First-principles data

Crystal & Symmetry & System & Method & Remark & Result \\
\hline
bare cubic TaN(100), distorted & - & C atom (bonded to 3 H and N; one of 4 alike) of intact adsorbed Hf(NEtMe)4, coverage 0.65 per nm² & r2SCAN ΔSCF on r2SCAN+rVV10 geometries & not checked against measurements; the thin slab distorts; the surface is metastable, as it has a lower form; the slab is probably too thin, so it may be 0.4 eV off & initial-state part of the C 1s shift (relative to C bonded to 3 H and N in gaseous Hf(NEtMe)4, a mean over 4 such atoms, after adding the adsorbate-free surface's work function) 1.00 eV \\
Si & - & Au_Si–Cr_i center, charge -1, spin 2, about Cs symmetry, nucleus: Cr with 9 Si at 2.48 to 2.80 Å and 1 Au at 2.59 Å, part of the defect and with the most spin & HSE06 & transition-metal guests' couplings missed their lab check; sensitive to the k-mesh; rough, as it's sensitive to the k-mesh; the orbital term is left out, and may be large & ⁵³Cr A-tensor principal component of smallest magnitude 9.33 MHz; intermediate-magnitude principal value of the ⁵³Cr hyperfine tensor 12.5 MHz; strongest principal component of the chromium-53 hyperfine interaction 13.7 MHz; core contribution to the hyperfine constant A_iso(⁵³Cr) 50.7 MHz \\
reaction SiHCl3* → SiHCl2* + Cl* on Si-terminated tetragonal MoSi2(112) precovered with 3.6 (Cp) per nm² & - & cell cross-section 1.65 nm^2 & RPBE//rev-vdW-DF2 & not checked against measurements; the layer rearranges into a higher form than its reference, and a lower one may exist; the search may have missed a lower arrangement of the layer & energy change of the surface reaction, each species adsorbed on its own 1.04 eV \\
bare (111)B face of GaAs reconstructed with 2×2 periodicity & - & reaction Si2H6(g) → SiH3* + SiH3* (dissociative adsorption) at two atoms of one trimer (bare As and bare As), periodic surface cell, 1.66 nm² & HSE06-D3(BJ)//r2SCAN+rVV10 & r2SCAN+rVV10 missed its lab check on barriers & activation barrier relative to the adsorbed state 2.00 eV; TS energy vs. separated reactants 1.38 eV; reverse activation energy 2.12 eV; effective energy barrier (largest climb from any state to any later state on the path) 2.00 eV \\
monoclinic HfO2 & P21/c & Sc_Hf–Cu_i center, charge +1, spin 1/2, about C1 symmetry, nucleus: Cu with 4 O at 1.90 to 1.93 Å, 1 Sc at 2.51 Å and 1 Hf at 2.59 Å, part of the defect and with the most spin & HSE06 & - & spin density integrated over the atom's Voronoi cell 0.648 electrons; p contribution to the site's PAW-sphere spin magnetisation -0.006 electrons; atomic d spin population ρ_d (PAW sphere) 0.668 electrons \\
isolated Nb adatom at the B-type step (triangular microfacet) on Ti(0001) & - & - & transition-state theory on RPBE with PBEsol's prefactor & the same calculation in r2SCAN+rVV10 missed its lab check on barriers; the adatom is metastable, as it's lower once it enters or rearranges the surface & hopping rate per path along the step edge, at its foot, at 25 °C 1e+07 s⁻¹; hopping rate per path along the step edge, at its foot, at 100 °C 1.2e+08 s⁻¹; hopping rate per path along the step edge, at its foot, at 250 °C 2.2e+09 s⁻¹; hopping rate per path along the step edge, at its foot, at 400 °C 1.1e+10 s⁻¹ \\
product complex of the gas-phase ligand exchange Cu(acac)2 + Si2H6 → CuH(acac) + CH3C(O)CHC(CH3)OSiH2SiH3 & - & doublet; acac: acetylacetonate & ωB97X-D3(BJ) & - & entropy change from the isolated reactants at 298 K and 1 bar -170.0 J/(mol K); d(Cu–Si) of the additional bond between the reactants 3.06 angstrom; Mayer bond order of the additional Cu–Si bond between the two reactants 0.15; d(Cu–H) of the additional bond between the reactants 1.91 angstrom; Mayer bond order of the additional Cu–H bond between the two reactants 0.18; sum of Hirshfeld charges on the atoms of the first reactant 0.14 e \\
Mo2C & Pbcn & O_i center, 1 bar O2 atmosphere, in the absence of compound formation & RPBE on rescaled r2SCAN geometries & not checked against measurements; the lowest interstitial has a host atom off its site, which may take a high barrier to reach; in the undisturbed crystal it would dissolve less, bind to vacancies more strongly and perhaps move faster & log10 of the equilibrium concentration of dissolved O in atoms per host atom at 100 °C -7.6; log10 of the equilibrium concentration of dissolved O in atoms per host atom at 400 °C -6.5; log10 of the equilibrium concentration of dissolved O in atoms per host atom at 800 °C -5.8 \\
reaction MoCp2* + O* → Mo(Cp)* + cyclo[CH(O)CHCHCHCH]* on Mo(111) & - & - & harmonic transition-state theory on optB88-vdW//rev-vdW-DF2 & the same calculation in rev-vdW-DF2 missed its lab check on barriers; an adsorbate's ring lies on the surface, and has nearly left its metal; only an estimate, as no saddle converged & log10 of the forward rate coefficient in s⁻¹ per surface site at 200 °C, for unit coverages of the reactants -9.4; log10 of the forward rate coefficient in s⁻¹ per surface site at 300 °C, for unit coverages of the reactants -5.6; log10 of the forward rate coefficient in s⁻¹ per surface site at 400 °C, for unit coverages of the reactants -2.8 \\
anatase TiO2 & I41/amd & N on O's site, net spin 0 μB at charge +7 and 1 μB at charge +6 & r2SCAN & it has rearranged away from the named sites; the same atoms are lower as another defect; one charge is never the lowest (negative U); an unsure charge correction; such values missed their lab check & Franck–Condon relaxation energy in charge state +7 after a vertical transition from charge state +6 1.55 eV; HR factor, q = +7, starting at the q = +6 geometry 31; effective phonon energy at charge +7, +7/+6 configuration coordinate 46 meV; effective phonon energy at charge +6, +7/+6 configuration coordinate 54 meV \\
In0.5Ga0.5As(110) (clean surface) & - & surface Ga atom (bonded to 2 As, and to O of the adsorbate; 0.8 Å below the adsorbate-free surface's top heavy atom) beside adsorbed atomic O, adsorbed at an areal density of 0.69/nm² & PBEsol ΔSCF on r2SCAN+rVV10 geometries & its lab check passed, but had no case like this; the alloy is an ordered stand-in; a bond of the surface opens & ΔBE(Ga 2p3/2) vs. the substrate peak 0.26 eV \\
AlN(0001), with NH2 on three in four of the top Al atoms and NH3 on the rest & - & reacted ClF3 (split into ClF2 (with no bond to the surface) and F (on H)), coverage 1.00 per nm² & r2SCAN on r2SCAN+rVV10 geometries & the slab has an unscreened polarization field; other products may be lower & adsorption-induced vacuum level shift ΔE_vac (relative to the surface without adsorbate) 2.33 eV \\
wet-etch reaction in which HF in water breaks the Si-Si bond of silicon modeled as a SiH(SiH3)2-SiH3 cluster & - & no added explicit waters, c(etchant) = 1 mol dm⁻³, adduct-free direct pathway & ωB97M-V/C-PCM//B3LYP-D4 & this method missed its lab check & G(reactant complex) − G(separated reactants) at 25 °C 23.7 kJ/mol; G_rel(TS) referenced to separated reactants, Si-F bond making, Si-Si bond breaking plus H transfer, 25 °C 191.3 kJ/mol; free energy of the product complex with respect to the isolated reactants at 25 °C -66.1 kJ/mol \\
amorphous GaZnO_x (Ga/Zn = 1/2) & - & O atom (neighbours Ga at 1.81 Å (which has 4 O), Zn at 1.93 Å (4 O), Ga at 2.21 Å (5 O); 2.85 Å from the defect) at interstitial H (charge -1; as H on metal; nearest metals Zn at 1.6 Å, Zn at 1.7 Å, Ga at 2.7 Å, Zn at 3.0 Å and Ga at 3.5 Å) & HSE06 ΔSCF on r2SCAN geometries & not checked against measurements; a learned potential made the glass; usually not the lowest form at this charge; includes a lasting rearrangement of the glass; without the cell's charged background, about 0.2 eV higher per unit of positive charge & O 1s core-level binding energy shift relative to the O average in the defect-free film -0.91 eV \\
1 ML H(fcc)/Ru(0001) & - & N atom (in a molecule with no bond to the surface; bonded to H, C and N) of intact adsorbed benzotriazole, adsorbed at an areal density of 0.99/nm² & r2SCAN ΔSCF on r2SCAN+rVV10 geometries & its lab check passed, but had no case like this; a charge-transfer final state, so the main line may lie higher & N 1s core-level binding energy relative to E_F (calibrated against one experimental peak) 400.67 eV \\
clean Nb(110) single-crystal surface & - & ordered monolayer of the carboxylic acid C5H10O2 (R-COOH → RCOO* + ½ H2, R = butyl) & rev-vdW-DF2 & not checked against measurements; a small difference, which magnifies errors; at one density or more, a carboxylate has bent over, and binds through its carbon too & energy change per molecule added on taking the packing density from 3.72 to 4.34 per nm² (negative if energy is released) -2.9 eV; energy change per molecule added on taking the packing density from 4.34 to 5.21 per nm² (negative if energy is released) -2.6 eV \\
zinc-blende InP & F-43m & N on P's site next to interstitial H, charge 0, C3v symmetry, atom: the defect's N, with 1 H and 3 In as neighbours & r2SCAN & - & highest local vibrational mode (LVM) frequency with only this atom allowed to move 848 cm^-1; Einstein wavenumber along the intermediate principal axis (all other atoms fixed) 455 cm^-1; lowest vibrational wavenumber from the single-atom partial Hessian (all other atoms frozen) 454 cm^-1 \\
the reaction SiI* → I* + Si* on Co/Si-terminated CoSi2(110) & - & - & optB88-vdW//rev-vdW-DF2 & the same calculation in rev-vdW-DF2 missed its lab check & forward activation barrier from the adsorbed reactant 0.35 eV \\
Ir(111) with 8.8 O per nm² on its terrace & - & etch step *IrO2 + *O → IrO3(g) (the Ir is an adatom, and takes O from the terrace), 1.02 nm² cell & RPBE//r2SCAN+rVV10 & not checked against measurements; a higher saddle may lie on the way; its electronic state is in doubt; the open-shell product is less sure & highest overall barrier between any state and a later state, with the desorption step counted 0.69 eV \\
3C-SiC & F-43m & Si_i center, 3C polytype, charge +3, spin 1/2, about C3v symmetry, nucleus: C with 4 Si at 1.87 to 1.89 Å, 5.65 Å from the atom with the most spin, mean of 4 alike & DD-PBE0 on HSE06 geometries & the cell is far too small for this state & carbon-13 contact hyperfine coupling 17.5 MHz; axial component b of the carbon-13 hyperfine tensor (A∥ = a + 2b) 0.02 MHz; spin density integrated over the atom's Voronoi cell 0.003 electrons \\
non-crystalline Ga2O3 & - & Ga atom (neighbours O at 1.77, 1.87, 1.88 and 1.89 Å; nearest metal Ga at 2.79 Å; 7.16 Å from the defect) at an O vacancy holding one H (charge 0; as H on metal; the missing O was bonded to 3 Ga; nearest metals Ga at 2.0 Å, Ga at 2.1 Å, Ga at 2.1 Å, Ga at 3.0 Å and Ga at 3.2 Å) & LAK on r2SCAN geometries & not checked against measurements; a learned potential made the glass; the isotropic part lacks core polarization; this form is never the stable one in HSE06 & isotropic component of the ⁶⁹Ga hyperfine coupling tensor 37.8 MHz; ⁶⁹Ga hyperfine tensor eigenvalue closest to zero 35.8 MHz; ⁶⁹Ga hyperfine coupling A_yy (intermediate-magnitude principal value) 36.2 MHz; largest-magnitude ⁶⁹Ga A-tensor principal component 41.3 MHz \\
single H-for-Si substitution 0.7 Å under the mixed Si–Ti termination of TiSi(210) & - & axes b < c < a, H sits at the side of the vacancy, whose formation is included & RPBE on rescaled rev-vdW-DF2 geometries & the same calculation in rev-vdW-DF2 missed its lab check on pure metals & replacement energy of Si by H, with ½ H2(g) as the H source and solid Si as the Si reservoir 2.17 eV; segregation energy ΔE_seg referenced to a like site 5.0 Å beneath the surface (negative values favour this site) 0.30 eV \\
amorphous In-Ga oxide (In:Ga = 2:1) & - & O atom (bonded to 3 In and 1 Ga; 3.02 Å from the defect) at an O vacancy holding one H (charge +1; as H on metal; the missing O was bonded to 3 In and 1 Ga; nearest metals In at 2.2 Å, In at 2.2 Å, In at 2.2 Å, Ga at 2.3 Å and Ga at 4.0 Å) & HSE06 on r2SCAN geometries & such values missed their lab check; a learned potential made the glass & ¹⁷O quadrupole coupling C_Q (eQV_zz/h) -2.16 MHz \\
α-TeO2 & P41212 & interstitial Ag & HSE06 & a lower state may be missing; this method missed its lab check on levels & zero-phonon line for electron capture in charge state +2 3.67 eV; reorganization energy for electron capture by the q = +2 defect 1.21 eV; average phonon energy ⟨ħω⟩ for electron trapping at a defect of charge +2 50 meV; classical barrier for nonradiative electron capture in the +2 charge state 1.25 eV; emission peak energy for radiative electron capture in charge state +2 2.46 eV; emission bandwidth at room temperature for electron capture by a center of charge +2 0.67 eV \\